compound; theory; remark; result
single F-for-O substitution in an amorphous InGaZnO4 model obtained by cooling at 270 K ps⁻¹; DD-PBE0; "a learned potential made the glass; not checked against measurements; the sites that gave a value needn't be typical"; SD over sites of the energy of incorporation from ½F2 into an existing oxygen vacancy (charge +2 before, +1 after, Fermi level at the conduction band edge) 0.65 eV
substitutional Cl on the O site in amorphous In-Zn-O (In:Zn = 2:1); HSE06 (relaxed in HSE06); "a learned potential made the glass; not checked against measurements; the sites that gave a value needn't be typical"; SD over sites of the energy of incorporation from ½Cl2 into an existing oxygen vacancy (charge 0 before, +1 after, Fermi level at the conduction band edge) 0.26 eV